r2SCAN+rVV10 run on La8Bi5As (I-4) finished: net magnetic moment = 0.28 μB per atom
r2SCAN+rVV10 run on Cs8As2Te (Immm) finished: nearest neighbours (Cs–As) = 3.66 Å, nearest neighbours (Cs–Cs) = 3.78 Å, nearest neighbours (Cs–Te) = 3.82 Å
r²SCAN run on Zr3Ni2Si3 (Cmcm) finished: resistivity times mean free path along worst axis = 29.2 ×10⁻¹⁶ Ω m²
r2SCAN+rVV10 run on NaSrAs (Pnma) finished: energy above hull = 8 meV/atom, cohesive energy = 3.11 eV/atom, density = 3.83 g/cm³
r²SCAN run on HoN (Fm-3m) finished: mean electron effective mass = 0.19 electron masses
r2SCAN+rVV10 run on TlBaVSe4 (P21/m) finished: mean Bader basin volume (Tl) = 31.4 Å³, mean Bader basin volume (Ba) = 27.1 Å³, mean Bader basin volume (V) = 10.6 Å³, mean Bader basin volume (Se) = 35.2 Å³
r²SCAN run on Ag6Au5Zn (C2/m) finished: colour CIELAB (L*) = 96, colour CIELAB (a*) = -10, colour CIELAB (b*) = 30, colour CIELAB (C*) = 32
r²SCAN run on LaMg2Cu9 (P63/mmc) finished: plasma frequency = 3.77 eV, rms Fermi velocity = 4.48 ×10⁵ m/s, resistivity times mean free path = 16.9 ×10⁻¹⁶ Ω m², lowest plasma frequency = 3.20 eV, highest plasma frequency = 4.71 eV, resistivity times mean free path along best axis = 11.2 ×10⁻¹⁶ Ω m²